4H-SiC, migration of the boron interstitial, 3+ charge state | HSE | E$_{mig}$ within the (0 0 1) plane 1.50 eV